Q: What does r2SCAN give for a phosphorus-on-tellurium substitution (next to 2 Pt and 1 Sn) in PtSnS2Te2 in Imm2 (1 in 8)?
A: The lattice constant a is 7.444 Å, the lattice constant b is 7.995 Å, the lattice constant c is 10.56 Å, the mean distance from the doped site to its 3 nearest neighbours is 2.445 Å and the change in volume per atom is -1.891 %.

Task: estimate the PET-OMat-S (machine-learned potential) result for Rh2Au3Zn4 in P-3m1.
Answer: elastic constant C44 41.41 GPa, Poisson's ratio (Hill average) 0.364, longitudinal speed of sound in a polycrystal 3.877 km/s, transverse speed of sound in a polycrystal 1.795 km/s and elastic Debye temperature 242.6 K

Task: estimate the PBEsol result for Cu8NiCoPt4 in P2/m.
Answer: calculated band gap 0.00 eV

Task: estimate the optB88-vdW result for Sn2Ga3PtY3 in P-62m (remark: doubtful: it includes the strain energy of another functional's geometry).
Answer: formation energy -0.70 eV/atom

Task: estimate the PET-OMat-S (machine-learned potential) result for Al4NiRu4Ge in Cm.
Answer: formation energy -0.62 eV/atom

Task: estimate the N12 result for a silicon-on-carbon substitution in GaNbTiC in P-6m2 (25% Si).
Answer: density of states within about 0.4 eV of the Fermi level 0.492 states/eV per atom

Q: What does LDA give for InPt6Mg5 (001) in Immm (6.3 Å film)?
A: The work function is 4.27 eV.

Task: estimate the HSE06 result for Pt substituting for Ni in Ti5Ni4P4 in P-1 (1 in 8).
Answer: density of states within about 0.4 eV of the Fermi level 0.450 states/eV per atom

Task: estimate the r2SCAN result for the (001) surface of Au3Ag2Zn2 in C2/m (18.9 Å film).
Answer: density of states within about 0.2 eV of the Fermi level 0.298 states/eV per atom

Task: estimate the BEEF-vdW result for ordered Zr0.5Ti2.5Pt2Ni in Pm (remark: doubtful: it includes the strain energy of another functional's geometry).
Answer: formation energy -0.69 eV/atom

Task: estimate the HSE12s+SOC result for ZrMgSb (001) in I4/mmm (14.7 Å film).
Answer: work function 3.51 eV

Task: estimate the PBEsol result for CoCeGe3 (100) in I4mm (8.5 Å film).
Answer: surface energy 1.23 J/m2